DFT results

When Ba1 I6 K2 Sr1 (R3) is calculated with PBEsol, the lowest q = 0 optical phonon frequency ν_opt (minus sign if imaginary) is 25.10 cm^-1, the average high-frequency dielectric constant is 3.183, the directionally averaged long-wavelength refractive index is 1.784 and the n_e − n_o is -0.001.
When Al4 As3 In2 P3 (P3m1) (+1% biaxial strain in the (0001) plane) is calculated with r²SCAN, the lowest q = 0 optical phonon frequency ν_opt (minus sign if imaginary) is 37.91 cm^-1.
We ran rev-vdW-DF2 on Au1 Cl2 Cs3 (I4/mmm) and found that its lowest q = 0 optical phonon frequency ν_opt (minus sign if imaginary) is 25.06 cm^-1.
We ran r²SCAN on As1 Ga2 P1 (Pmc21) and found that its lowest q = 0 optical phonon frequency ν_opt (minus sign if imaginary) is 64.92 cm^-1, its average high-frequency dielectric constant is 10.02 and its directionally averaged long-wavelength refractive index is 3.166.
We ran HSE06 on Li4TiS4 (I-42m) and found that its lowest q = 0 optical phonon frequency ν_opt (minus sign if imaginary) is 119.3 cm^-1.
When Al1 As1 H1 Na1 (P63mc) (at 9 GPa) is calculated with PBEsol, the lowest q = 0 optical phonon frequency ν_opt (minus sign if imaginary) is 86.98 cm^-1, the average high-frequency dielectric constant is 7.164, the directionally averaged long-wavelength refractive index is 2.677 and the n_e − n_o is -0.406.
We ran LC-ωPBE on antifluorite dilithium telluride (-1.5% biaxial strain in the (001) plane) and found that its lowest q = 0 optical phonon frequency ν_opt (minus sign if imaginary) is 275.7 cm^-1.
When Pt1 S2 Se2 Ti1 (P-3m1) (at 4.5 GPa) is calculated with r2SCAN+D3(BJ), the lowest q = 0 optical phonon frequency ν_opt (minus sign if imaginary) is 50.61 cm^-1.
When Ba2 Bi3 (Immm) (+2% biaxial strain in the (001) plane) is calculated with r²SCAN, the lowest q = 0 optical phonon frequency ν_opt (minus sign if imaginary) is 41.96 cm^-1.
We ran r²SCAN on W2AuPd3 (Pmm2) (+2.4% uniaxial strain along [001]) and found that its lowest q = 0 optical phonon frequency ν_opt (minus sign if imaginary) is 71.64 cm^-1.
We ran MACE-MPA-0 (machine-learned potential) on ScCu4ZnAl2 (P4/mmm) and found that its lowest q = 0 optical phonon frequency ν_opt (minus sign if imaginary) is 61.18 cm^-1.
We ran r²SCAN on Ge1 Hg1 Li2 Te4 (I-42m) and found that its lowest q = 0 optical phonon frequency ν_opt (minus sign if imaginary) is 32.32 cm^-1.
We ran PBEsol on Cu2 Hf1 S4 Zn1 (I-42m) (+0.8% biaxial strain in the (001) plane) and found that its lowest q = 0 optical phonon frequency ν_opt (minus sign if imaginary) is 60.50 cm^-1.
We ran PBEsol on ZrNiCuSi2 (I-4m2) (-1.2% uniaxial strain along [100]) and found that its lowest q = 0 optical phonon frequency ν_opt (minus sign if imaginary) is 167.5 cm^-1.
We ran r²SCAN on TiNiGa (P-62m) and found that its lowest q = 0 optical phonon frequency ν_opt (minus sign if imaginary) is 131.0 cm^-1.
We ran HSE06 on Ag1 Sn2 (Fm-3m) and found that its lowest q = 0 optical phonon frequency ν_opt (minus sign if imaginary) is 86.53 cm^-1.